1. amorphous mixed oxide of indium, gallium and zinc in the atomic proportions 1:1:2, Ga atom (bonded to 4 O; 2.80 Å from the defect) at interstitial H (charge +1; as a hydroxyl; nearest metals Zn at 2.3 Å, Zn at 2.4 Å, Ga at 2.8 Å, Zn at 3.1 Å and Ga at 3.2 Å): r2SCAN (remark: not checked against measurements; a learned potential made the glass; without the cell's charged background, about 0.2 eV higher per unit of positive charge; with the core hole its sign may differ) initial-state Ga 1s binding-energy shift (relative to its element's mean in the defect-free film) 0.28 eV, initial-state Ga 1s binding-energy shift (relative to the same atom without the defect) -0.08 eV
2. a-GaZnO (Ga:Zn = 5:1), Ga atom (bonded to 4 O; 2.98 Å from the defect) at interstitial H (charge -1; as H on metal; nearest metals Zn at 1.6 Å, Ga at 1.7 Å, Ga at 3.0 Å, Ga at 3.1 Å and Ga at 3.6 Å): r2SCAN (remark: not checked against measurements; a learned potential made the glass; usually not the lowest form at this charge; without the cell's charged background, about 0.2 eV higher per unit of positive charge; with the core hole its sign may differ) initial-state Ga 1s binding-energy shift (relative to its element's mean in the defect-free film) 0.25 eV, initial-state Ga 1s binding-energy shift (relative to the same atom without the defect) -0.15 eV
3. amorphous Ga2O3, Ga atom (bonded to 4 O; 3.35 Å from the defect) at an O vacancy holding one H (charge -1; as H on metal; the missing O was bonded to 3 Ga; nearest metals Ga at 1.5 Å, Ga at 1.8 Å, Ga at 2.2 Å, Ga at 3.3 Å and Ga at 3.4 Å): r2SCAN (remark: not checked against measurements; a learned potential made the glass; metals trap two of the electrons; without the cell's charged background, about 0.2 eV higher per unit of positive charge; with the core hole its sign may differ) initial-state Ga 1s binding-energy shift (relative to its element's mean in the defect-free film) -0.07 eV, initial-state Ga 1s binding-energy shift (relative to the same atom without the defect) -0.21 eV
4. amorphous mixed oxide of indium, gallium and zinc in the atomic proportions 2:3:1, Ga atom (bonded to 5 O; 3.95 Å from the defect) (the higher in shift of 2 such) at an O vacancy holding one H (charge +1; as H on metal; the missing O was bonded to 1 In, 1 Ga and 1 Zn; nearest metals In at 1.7 Å, Zn at 2.1 Å, Ga at 2.4 Å, In at 3.2 Å and In at 3.4 Å): r2SCAN (remark: not checked against measurements; a learned potential made the glass; includes a lasting rearrangement of the glass; without the cell's charged background, about 0.2 eV higher per unit of positive charge; with the core hole its sign may differ) initial-state Ga 1s binding-energy shift (relative to its element's mean in the defect-free film) 0.08 eV, initial-state Ga 1s binding-energy shift (relative to the same atom without the defect) -0.20 eV
5. amorphous mixed oxide of indium, gallium and zinc in the atomic proportions 2:1:2, Ga atom (bonded to 4 O; 3.84 Å from the defect) at two interstitial H from a split H2 (charge 0; as one H on metal and a hydroxyl; the metals nearest to either H are In at 1.9 Å, Zn at 2.4 Å, Zn at 2.4 Å, Zn at 2.5 Å and Zn at 2.5 Å): r2SCAN (remark: not checked against measurements; a learned potential made the glass; with the core hole its sign may differ) initial-state Ga 1s binding-energy shift (relative to its element's mean in the defect-free film) 0.12 eV, initial-state Ga 1s binding-energy shift (relative to the same atom without the defect) 0.00 eV
6. a-InGaO (In:Ga = 1:5), Ga atom (bonded to 4 O; 4.00 Å from the defect) at an O vacancy (charge +2; the missing O was bonded to 1 In and 2 Ga; nearest metals Ga at 2.1 Å, Ga at 2.3 Å, In at 2.4 Å, Ga at 3.1 Å and Ga at 3.2 Å): r2SCAN (remark: not checked against measurements; a learned potential made the glass; includes a lasting rearrangement of the glass; without the cell's charged background, about 0.2 eV higher per unit of positive charge; with the core hole its sign may differ) initial-state Ga 1s binding-energy shift (relative to its element's mean in the defect-free film) 0.07 eV, initial-state Ga 1s binding-energy shift (relative to the same atom without the defect) -0.09 eV
7. a-InGaO (In:Ga = 1:2), Ga atom (bonded to 4 O; 3.95 Å from the defect) (the higher in shift of 2 such) at interstitial H (charge -1; as a hydroxyl; nearest metals Ga at 2.5 Å, In at 2.7 Å, Ga at 3.1 Å, In at 3.2 Å and Ga at 3.2 Å): r2SCAN (remark: not checked against measurements; a learned potential made the glass; the structure isn't a minimum in HSE06; metals trap two of the electrons, and in HSE06 such forms are almost never as stable as charge +1; includes a lasting rearrangement of the glass; without the cell's charged background, about 0.2 eV higher per unit of positive charge; with the core hole its sign may differ) initial-state Ga 1s binding-energy shift (relative to its element's mean in the defect-free film) -0.05 eV, initial-state Ga 1s binding-energy shift (relative to the same atom without the defect) -0.02 eV
8. a-GaZnO (Ga:Zn = 1:2), Ga atom (bonded to 4 O; 3.19 Å from the defect) at an O vacancy (charge +2; the missing O was bonded to 3 Zn; nearest metals Zn at 1.8 Å, Zn at 1.9 Å, Ga at 3.0 Å, Ga at 3.1 Å and Ga at 3.2 Å): r2SCAN (remark: not checked against measurements; a learned potential made the glass; includes a lasting rearrangement of the glass; without the cell's charged background, about 0.2 eV higher per unit of positive charge; with the core hole its sign may differ) initial-state Ga 1s binding-energy shift (relative to its element's mean in the defect-free film) 0.19 eV, initial-state Ga 1s binding-energy shift (relative to the same atom without the defect) -0.04 eV
9. a-InGaO (In:Ga = 1:1), Ga atom (bonded to 5 O; 2.91 Å from the defect) at interstitial H (charge -1; as a hydroxyl; nearest metals Ga at 2.5 Å, In at 2.5 Å, In at 2.7 Å, In at 2.7 Å and In at 2.8 Å): r2SCAN (remark: not checked against measurements; a learned potential made the glass; it may ionize in a larger cell; metals trap two of the electrons, and in HSE06 such forms are almost never as stable as charge +1; includes a lasting rearrangement of the glass; without the cell's charged background, about 0.2 eV higher per unit of positive charge; with the core hole its sign may differ) initial-state Ga 1s binding-energy shift (relative to its element's mean in the defect-free film) 0.01 eV, initial-state Ga 1s binding-energy shift (relative to the same atom without the defect) 0.23 eV
10. amorphous Ga-Zn oxide (Ga:Zn = 2:1), Ga atom (bonded to 4 O; 3.28 Å from the defect) at interstitial H (charge -1; as H on metal; nearest metals Ga at 1.6 Å, Ga at 3.3 Å, Ga at 3.4 Å, Ga at 3.5 Å and Ga at 3.5 Å): r2SCAN (remark: not checked against measurements; a learned potential made the glass; usually not the lowest form at this charge; without the cell's charged background, about 0.2 eV higher per unit of positive charge; with the core hole its sign may differ) initial-state Ga 1s binding-energy shift (relative to its element's mean in the defect-free film) -0.05 eV, initial-state Ga 1s binding-energy shift (relative to the same atom without the defect) 0.05 eV
11. a-InGaZnO4 (cooling rate 3 K/ps), Ga atom (bonded to 5 O; 2.55 Å from the defect) at an O vacancy holding one H (charge +1; as H on metal; the missing O was bonded to 1 In, 1 Ga and 1 Zn; nearest metals Zn at 1.8 Å, In at 2.0 Å, Ga at 2.5 Å, Ga at 3.3 Å and In at 3.7 Å): r2SCAN (remark: not checked against measurements; a learned potential made the glass; without the cell's charged background, about 0.2 eV higher per unit of positive charge; with the core hole its sign may differ) initial-state Ga 1s binding-energy shift (relative to its element's mean in the defect-free film) 0.12 eV, initial-state Ga 1s binding-energy shift (relative to the same atom without the defect) 0.24 eV
12. a-GaZnO (Ga:Zn = 1:1), Ga atom (neighbours O at 1.95, 1.96, 1.98 and 2.12 Å; H at 1.55 Å; nearest metal Ga at 2.82 Å; 1.55 Å from the defect) at interstitial H (charge -1; as H on metal; nearest metals Ga at 1.5 Å, Zn at 2.1 Å, Ga at 2.7 Å, Zn at 2.9 Å and Ga at 3.1 Å): r2SCAN (remark: not checked against measurements; a learned potential made the glass; usually not the lowest form at this charge; includes a lasting rearrangement of the glass; without the cell's charged background, about 0.2 eV higher per unit of positive charge; with the core hole its sign may differ) initial-state Ga 1s binding-energy shift (relative to its element's mean in the defect-free film) 0.03 eV, initial-state Ga 1s binding-energy shift (relative to the same atom without the defect) -0.30 eV
13. amorphous mixed oxide of indium, gallium and zinc in the atomic proportions 1:4:1, Ga atom (bonded to 4 O; 3.47 Å from the defect) at interstitial H (charge +1; as a hydroxyl; nearest metals Ga at 2.4 Å, Zn at 2.5 Å, In at 2.6 Å, In at 2.8 Å and Zn at 3.4 Å): r2SCAN (remark: not checked against measurements; a learned potential made the glass; without the cell's charged background, about 0.2 eV higher per unit of positive charge; with the core hole its sign may differ) initial-state Ga 1s binding-energy shift (relative to its element's mean in the defect-free film) 0.08 eV, initial-state Ga 1s binding-energy shift (relative to the same atom without the defect) 0.14 eV
14. amorphous mixed oxide of indium, gallium and zinc in the atomic proportions 1:3:2, Ga atom (bonded to 4 O; 2.99 Å from the defect) at interstitial H (charge -1; as a hydroxyl; nearest metals Zn at 2.6 Å, Zn at 2.7 Å, Ga at 2.7 Å, In at 2.8 Å and Ga at 2.9 Å): r2SCAN (remark: not checked against measurements; a learned potential made the glass; metals trap two of the electrons, and in HSE06 such forms are almost never as stable as charge +1; without the cell's charged background, about 0.2 eV higher per unit of positive charge; with the core hole its sign may differ) initial-state Ga 1s binding-energy shift (relative to its element's mean in the defect-free film) 0.31 eV, initial-state Ga 1s binding-energy shift (relative to the same atom without the defect) 0.11 eV
15. amorphous In-Ga oxide (In:Ga = 2:1), Ga atom (bonded to 5 O; 2.84 Å from the defect) at an O vacancy holding one H (charge +1; as H on metal; the missing O was bonded to 2 In and 2 Ga; nearest metals In at 1.9 Å, Ga at 2.0 Å, In at 2.1 Å, Ga at 2.9 Å and Ga at 3.6 Å): r2SCAN (remark: not checked against measurements; a learned potential made the glass; includes a lasting rearrangement of the glass; without the cell's charged background, about 0.2 eV higher per unit of positive charge; with the core hole its sign may differ) initial-state Ga 1s binding-energy shift (relative to its element's mean in the defect-free film) 0.06 eV, initial-state Ga 1s binding-energy shift (relative to the same atom without the defect) -0.03 eV
16. amorphous mixed oxide of indium, gallium and zinc in the atomic proportions 1:3:6, Ga atom (bonded to 4 O; 2.74 Å from the defect) at interstitial H (charge -1; as a hydroxyl; nearest metals Zn at 2.3 Å, Zn at 2.5 Å, Ga at 2.6 Å, Ga at 2.6 Å and Zn at 2.7 Å): r2SCAN (remark: not checked against measurements; a learned potential made the glass; it may ionize in a larger cell; metals trap two of the electrons, and in HSE06 such forms are almost never as stable as charge +1; without the cell's charged background, about 0.2 eV higher per unit of positive charge; with the core hole its sign may differ) initial-state Ga 1s binding-energy shift (relative to its element's mean in the defect-free film) -0.18 eV, initial-state Ga 1s binding-energy shift (relative to the same atom without the defect) 0.02 eV